First-principles data

crystal  space group  theory  result
Co5Ga3  Cmmm  r2SCAN  imaginary part of the interband dielectric function at 3 eV 9.5; imaginary part of the interband dielectric function at 5 eV 7.2
TaAgAl2  P4/mmm  r2SCAN  imaginary part of the interband dielectric function at 0.5 eV 67; imaginary part of the interband dielectric function at 0.75 eV 47; imaginary part of the interband dielectric function at 1 eV 38; imaginary part of the interband dielectric function at 1.25 eV 32; imaginary part of the interband dielectric function at 1.5 eV 28; imaginary part of the interband dielectric function at 2 eV 18
europium lead nitride (Eu3PbN)  Pm-3m, #221  r2SCAN+rVV10  imaginary part of the interband dielectric function at 3 eV 11; imaginary part of the interband dielectric function at 5 eV 6.4
intermetallic Y3Cu4Ga2  C2/m, #12  r2SCAN  imaginary part of the interband dielectric function at 3 eV 7.0; imaginary part of the interband dielectric function at 5 eV 8.6
intermetallic LaPd3Al5  Cmcm, #63  r2SCAN  imaginary part of the interband dielectric function at 3 eV 10; imaginary part of the interband dielectric function at 5 eV 6.2
intermetallic BaPdAg2  Cmcm, #63  r2SCAN  imaginary part of the interband dielectric function at 3 eV 8.4; imaginary part of the interband dielectric function at 5 eV 4.1
intermetallic Ba2Bi3  Immm, #71  r2SCAN+rVV10  imaginary part of the interband dielectric function at 3 eV 11; imaginary part of the interband dielectric function at 5 eV 7.0
intermetallic PtZnGa  P4/nmm, #129  r2SCAN  imaginary part of the interband dielectric function at 3 eV 5.1; imaginary part of the interband dielectric function at 5 eV 5.6